Crystal; Symmetry; Case; Functional; Ambipolar mobility [cm²/Vs]
GeSi₇C₈; #25; carriers: both; PBEsol, with HSE06's band energies; 591